DFT results

(010) K$_{2}$TiF$_{5}$ surface in Pnma, orthorhombic, half a plane of K$_{2}$F termination above F, from the bulk band edges / r2SCAN+U / electron affinity 1.26 eV
(103) Ba$_{3}$Sc$_{2}$O$_{6}$ surface in I4/mmm, tetragonal, Ba termination above 2 O, from the bulk band edges / hybrid DFT (HSE06) / electron affinity 0.39 eV
rock-salt CdS in Fm-3m, (311) surface, ending in half a plane of S over Cd, from the bulk band edges / DFT (r2SCAN) / electron affinity 5.00 eV; vs measured: CdS (P63mc): electron affinity 4.5 eV
(001) NaNbO$_{2}$F$_{2}$ surface in P2$_{1}$/c, monoclinic, O termination above NaF, from the bulk band edges / hybrid DFT (HSE06) / electron affinity 3.99 eV
(0001) Bi$_{4}$SnS$_{7}$ surface in P-3m1, trigonal, S termination above Bi, S and Bi, from the bulk band edges / r2SCAN+rVV10 / electron affinity 5.33 eV
CdAlSbS in R3m, (11-20) surface, ending in CdAlSbS over CdAlSbS, from the bulk band edges / hybrid DFT (HSE06) / electron affinity 4.23 eV
(100) Rb$_{2}$PdH$_{4}$ surface in P4$_{2}$/mnm, tetragonal, H termination above Rb$_{2}$PdH$_{2}$, from the bulk band edges / DFT (r2SCAN) / electron affinity 1.53 eV
gallium(II) oxide (GaO) in P4$_{1}$2$_{1}$2, tetragonal, (100) face, GaO termination above Ga, from the bulk band edges / hybrid DFT (HSE06) / electron affinity 2.46 eV
(01-120) ordered CdTe$_{0.2}$S$_{0.8}$ surface in R3m, rhombohedral, Cd$_{5}$TeS$_{4}$ termination above Cd$_{5}$TeS$_{4}$, from the bulk band edges / hybrid DFT (HSE06) / electron affinity 4.59 eV
(10-1) Ga$_{27}$As$_{26}$N surface in P1, triclinic, Ga termination above Ga$_{8}$As$_{9}$, from the bulk band edges / DFT (r2SCAN) / electron affinity 4.42 eV
(100) KTb$_{2}$CuS$_{4}$ surface in Cmcm, orthorhombic, KTb$_{2}$CuS$_{4}$ termination above KTb$_{2}$CuS$_{4}$, from the bulk band edges / DFT (r2SCAN) (remark: 4f levels left out) / electron affinity 3.33 eV
Cu10Hg3Zn2Sn5S20 in C2, (20-1) surface, ending in S (out of CuS2) over Zn, S, Cu, S, Sn, CuS2, Hg, CuS2, Sn, S, Cu, S, Zn, CuS2 and Sn, from the bulk band edges / hybrid DFT (HSE06) / electron affinity 5.19 eV
(103) CuSnIrS$_{4}$ surface in Imma, orthorhombic, 2 S termination above Cu, SnIr$_{2}$ and 2 S, from the bulk band edges / hybrid DFT (HSE06) / electron affinity 4.10 eV
C14H8AgN5 in C2/c, (13-1) surface, ending in NH over H, H, NH and 2 H, from the bulk band edges / r2SCAN+rVV10 / electron affinity 3.82 eV
lanthanum pyrosilicate (La$_{2}$Si$_{2}$O$_{7}$) in C2/m, monoclinic, (110) face, 2 O termination above La, from the bulk band edges / DFT (r2SCAN) / electron affinity 0.93 eV
(11-1) BaNi(SO$_{4}$)$_{2}$ surface in C2/m, monoclinic, half a plane of BaO$_{2}$ termination above SO, from the bulk band edges / hybrid DFT (HSE06) / electron affinity 1.48 eV